compound  symmetry  system  theory  result
barium calcium molybdenum oxide BaCaMo4O8  #38  +1.2% uniaxial strain along [001]  DFT (PBEsol)  lowest optical phonon at the zone centre (negative if imaginary) 83.64 cm⁻¹
titanium gallium boride Ti3GaB4  #47  -  DFT (PBEsol)  lowest optical phonon at the zone centre (negative if imaginary) 179.3 cm⁻¹; electron-phonon coupling constant λ 0.241; electrons' mean free path at 300 K 8.938 nm
Pb2S2SeSn2Te  #6  -1.2% uniaxial strain along [100]  r2SCAN+rVV10  lowest optical phonon at the zone centre (negative if imaginary) 26.23 cm⁻¹
AgB2CuS4  #82  +2.4% biaxial strain in the (100) plane, other dimensions held  r2SCAN meta-GGA  lowest optical phonon at the zone centre (negative if imaginary) 63.36 cm⁻¹
sodium lithium platinum oxide Na2Li2PtO4  #12  -  r2SCAN meta-GGA  lowest optical phonon at the zone centre (negative if imaginary) 162.1 cm⁻¹; mean electronic relative permittivity 3.947; long-wavelength refractive index (mean over directions) 1.987
half-Heusler PtSnZr  -  +3% uniaxial strain along [001]  DFT (PBEsol)  lowest optical phonon at the zone centre (negative if imaginary) 160.0 cm⁻¹
CaS2Se3Sn4  #8  -  DFT (PBEsol)  lowest optical phonon at the zone centre (negative if imaginary) -38.44 cm⁻¹
AlNbO4  Pnc2  +2.4% uniaxial strain along [100], other dimensions held  r2SCAN meta-GGA  lowest optical phonon at the zone centre (negative if imaginary) 142.7 cm⁻¹
silver rhodium selenide AgRhSe2  #166  -  PET-OMAD-S (machine-learned potential)  lowest optical phonon at the zone centre (negative if imaginary) 46.38 cm⁻¹
BeGaAlTe4  I-4  -0.8% biaxial strain in the (001) plane  HISS+SOC  lowest optical phonon at the zone centre (negative if imaginary) 74.84 cm⁻¹
rubidium copper hafnium sulfide Rb2Cu2HfS4  #21  -1.5% uniaxial strain along [001]  DFT (PBEsol)  lowest optical phonon at the zone centre (negative if imaginary) 52.49 cm⁻¹
MoPd5  Cmmm  -  r2SCAN meta-GGA  lowest optical phonon at the zone centre (negative if imaginary) 117.8 cm⁻¹